Computed values

rhombohedral Y2Hf2Ir3 (10-11) surface in R-3m, thickness t = 7.8 Å by MACE-MPA-0 (machine-learned potential) => surface formation energy 1.45 J/m²